Simulation summary

K4ZrTe4 (P42/nmc) by r2SCAN+rVV10 -> Zr quadrupolar coupling magnitude 5.52 MHz, highest pure quadrupole resonance frequency of zirconium 1.66 MHz, zz component of the Te electric-field-gradient tensor in its principal axis system 2.97 ×10²¹ V/m², tellurium electric field gradient (EFG) asymmetry parameter 0.88
CaCrO₃ (P1̄, triclinic) by r2SCAN+U -> Cr quadrupolar coupling magnitude 20.5 MHz, highest pure quadrupole resonance frequency of chromium 11.2 MHz
SrScPt₂ (R3̄m, rhombohedral) by r²SCAN -> Sc quadrupolar coupling magnitude 35.3 MHz, highest pure quadrupole resonance frequency of scandium 7.57 MHz
MgCoP (P4/nmm, tetragonal) by r²SCAN -> Co quadrupolar coupling magnitude 9.10 MHz, highest pure quadrupole resonance frequency of cobalt 1.95 MHz, zz component of the P electric-field-gradient tensor in its principal axis system -1.91 ×10²¹ V/m², phosphorus electric field gradient (EFG) asymmetry parameter 0.00
KCrP₂Se₂S₅ (C2, monoclinic) by r2SCAN+rVV10 -> Cr quadrupolar coupling magnitude 4.28 MHz, highest pure quadrupole resonance frequency of chromium 2.14 MHz, zz component of the P electric-field-gradient tensor in its principal axis system 3.33 ×10²¹ V/m², phosphorus electric field gradient (EFG) asymmetry parameter 0.14, zz component of the Se electric-field-gradient tensor in its principal axis system 43.1 ×10²¹ V/m², selenium electric field gradient (EFG) asymmetry parameter 0.59
BaCu₄TiO(PO₄)₄ (P4/nmm, tetragonal) by r2SCAN+U -> Cu quadrupolar coupling magnitude 69.7 MHz, highest pure quadrupole resonance frequency of copper 34.8 MHz, zz component of the Ti electric-field-gradient tensor in its principal axis system 0.44 ×10²¹ V/m², titanium electric field gradient (EFG) asymmetry parameter 0.00, Ti quadrupolar coupling magnitude 2.65 MHz, highest pure quadrupole resonance frequency of titanium 0.569 MHz
La₂GaAl (P4/mmm, tetragonal) by r²SCAN -> Ga quadrupolar coupling magnitude 0.408 MHz, highest pure quadrupole resonance frequency of gallium 0.204 MHz, zz component of the Al electric-field-gradient tensor in its principal axis system -0.09 ×10²¹ V/m², aluminum electric field gradient (EFG) asymmetry parameter 0.00, Al quadrupolar coupling magnitude 0.311 MHz, highest pure quadrupole resonance frequency of aluminum 0.093 MHz
KTaV2O8 (Pnma) by r²SCAN -> Ta quadrupolar coupling magnitude 328 MHz, highest pure quadrupole resonance frequency of tantalum 65.7 MHz
ZrTaCu2Ge4 (P4mm) by r²SCAN -> Ta quadrupolar coupling magnitude 747 MHz, highest pure quadrupole resonance frequency of tantalum 160 MHz, zz component of the Cu electric-field-gradient tensor in its principal axis system 1.81 ×10²¹ V/m², copper electric field gradient (EFG) asymmetry parameter 0.01, Cu quadrupolar coupling magnitude 9.63 MHz, highest pure quadrupole resonance frequency of copper 4.81 MHz
Au₂AlBi (R3̄m, rhombohedral) by r²SCAN -> Bi quadrupolar coupling magnitude 285 MHz, highest pure quadrupole resonance frequency of bismuth 47.5 MHz
CaMg₄Si₂ (P4₂/mnm, tetragonal) by r²SCAN -> Mg quadrupolar coupling magnitude 3.62 MHz, highest pure quadrupole resonance frequency of magnesium 0.968 MHz, zz component of the Si electric-field-gradient tensor in its principal axis system -1.75 ×10²¹ V/m², silicon electric field gradient (EFG) asymmetry parameter 0.83
MgAlF₅·2H₂O (Imma, orthorhombic) by r²SCAN -> Al quadrupolar coupling magnitude 4.88 MHz, highest pure quadrupole resonance frequency of aluminum 1.46 MHz, zz component of the O electric-field-gradient tensor in its principal axis system -15.9 ×10²¹ V/m², oxygen electric field gradient (EFG) asymmetry parameter 0.65, O quadrupolar coupling magnitude 9.82 MHz, highest pure quadrupole resonance frequency of oxygen 2.75 MHz
SrLa₂Si₂ (P4/mbm, tetragonal) by r²SCAN -> La quadrupolar coupling magnitude 53.0 MHz, highest pure quadrupole resonance frequency of lanthanum 11.2 MHz, zz component of the Si electric-field-gradient tensor in its principal axis system 2.63 ×10²¹ V/m², silicon electric field gradient (EFG) asymmetry parameter 0.19
NiRh₄Cu (P4/mmm, tetragonal) by r²SCAN -> Cu quadrupolar coupling magnitude 2.12 MHz, highest pure quadrupole resonance frequency of copper 1.06 MHz
Mg8CuZn2 (C2/m) by r²SCAN -> Zn quadrupolar coupling magnitude 4.75 MHz, highest pure quadrupole resonance frequency of zinc 1.28 MHz
HAsTeO₅ (P2₁/c, monoclinic) by r2SCAN+rVV10 -> As quadrupolar coupling magnitude 46.8 MHz, highest pure quadrupole resonance frequency of arsenic 23.9 MHz, zz component of the Te electric-field-gradient tensor in its principal axis system -55.6 ×10²¹ V/m², tellurium electric field gradient (EFG) asymmetry parameter 0.16
BaMnPuSe4 (P21/m) by r2SCAN+rVV10 -> Mn quadrupolar coupling magnitude 45.9 MHz, highest pure quadrupole resonance frequency of manganese 13.6 MHz
CaMnAs₂O₇ (P2₁/c, monoclinic) by r2SCAN+U -> Mn quadrupolar coupling magnitude 52.9 MHz, highest pure quadrupole resonance frequency of manganese 15.8 MHz
Cs₂HgZrSe₄ (Fddd, orthorhombic) by r2SCAN+rVV10 -> Zr quadrupolar coupling magnitude 8.84 MHz, highest pure quadrupole resonance frequency of zirconium 2.57 MHz, zz component of the Se electric-field-gradient tensor in its principal axis system 22.4 ×10²¹ V/m², selenium electric field gradient (EFG) asymmetry parameter 0.06
MgPd₂Ga₈ (C2/m, monoclinic) by r²SCAN -> Pd quadrupolar coupling magnitude 21.5 MHz, highest pure quadrupole resonance frequency of palladium 6.30 MHz
NaSrAsO₄ (Pnma, orthorhombic) by r²SCAN -> Sr quadrupolar coupling magnitude 56.4 MHz, highest pure quadrupole resonance frequency of strontium 9.40 MHz, zz component of the As electric-field-gradient tensor in its principal axis system -3.34 ×10²¹ V/m², arsenic electric field gradient (EFG) asymmetry parameter 0.80, As quadrupolar coupling magnitude 25.1 MHz, highest pure quadrupole resonance frequency of arsenic 13.8 MHz
NiSb₂F₈·6H₂O (P2₁/c, monoclinic) by r2SCAN+U+rVV10 -> Sb quadrupolar coupling magnitude 469 MHz, highest pure quadrupole resonance frequency of antimony 141 MHz
TlCdMnCl₅ (C2/c, monoclinic) by r2SCAN+U+rVV10 -> Mn quadrupolar coupling magnitude 15.1 MHz, highest pure quadrupole resonance frequency of manganese 4.10 MHz
SrPd2Ag3 (P6/mmm) by r²SCAN -> Pd quadrupolar coupling magnitude 78.5 MHz, highest pure quadrupole resonance frequency of palladium 23.6 MHz, zz component of the Ag electric-field-gradient tensor in its principal axis system 10.5 ×10²¹ V/m², silver electric field gradient (EFG) asymmetry parameter 0.55